Computed values

initially bare diamond(100), with symmetric dimers (2×1), after adsorbing 19.8 H per nm² (1.01 nm² cell) was studied in r²SCAN+rVV10 (remark: a rebuilt layer, which a real surface needn't reach; r2SCAN+rVV10's magnetism here may be an artefact; this method missed its lab check on level shifts), where its ΔE_vac vs. the unmodified surface (referenced to the potential deep in the slab) equals -2.75 eV.

hydroxylated m-HfO2(-111) (2.3 terminal and 2.3 bridging OH nm⁻²) after exchange of 1.5 OH nm⁻² for F (surface unit cell of 1.31 nm²) was studied in rev-vdW-DF2//r²SCAN+rVV10, where its ΔE_vac vs. the unmodified surface (referenced to the potential deep in the slab) equals 0.17 eV.

the fluorinated wurtzite ZnO(0001) surface with 5.6 bridging F atoms per nm², following uptake of 1.8 HF molecules per nm² (surface unit cell of 1.08 nm²) was studied in rev-vdW-DF2//r²SCAN+rVV10 (remark: a rebuilt layer, which a real surface needn't reach; the polar slab has an unscreened field), where its ΔE_vac vs. the unmodified surface (referenced to the potential deep in the slab) equals -0.49 eV.

Within r²SCAN+rVV10, initially bare AlN(10-10), after replacing 3.2 N per nm² by 3 Cl each (surface unit cell of 0.93 nm²) is found to have a ΔE_vac vs. the unmodified surface (referenced to the potential deep in the slab) of 1.82 eV.

Within r²SCAN+rVV10, HCl/a-Al2O3 (coverage 9.9 nm⁻², clean starting surface) (surface unit cell of 1.11 nm²) (remark: a rebuilt layer, which a real surface needn't reach; one patch of a glass that a learned potential made) is found to have a ΔE_vac vs. the unmodified surface (referenced to the potential deep in the slab) of 1.50 eV.

Within RPBE//r²SCAN+rVV10, hydroxylated monoclinic ZrO2(-111), with 4.5 bridging OH per nm², after replacing 0.8 OH per nm² by F (1.33 nm² cell) is found to have a ΔE_vac vs. the unmodified surface (referenced to the potential deep in the slab) of 0.31 eV.

Within HSE06//r²SCAN+rVV10, hydroxylated rutile SnO2(110), with 4.7 terminal OH and 4.7 bridging OH per nm², after replacing 9.3 OH per nm² by Cl (surface unit cell of 1.29 nm²) (remark: sensitive to the slab's thickness) is found to have a ΔE_vac vs. the unmodified surface (referenced to the potential deep in the slab) of 1.22 eV.

OH-covered am-InGaZnO4 in a rearranged geometry, with 6.9 × 10¹⁴ OH/cm² replaced by F (surface unit cell of 1.16 nm²) was studied in rev-vdW-DF2//r²SCAN+rVV10 (remark: one patch of a glass that a learned potential made), where its ΔE_vac vs. the unmodified surface (referenced to the potential deep in the slab) equals 1.71 eV.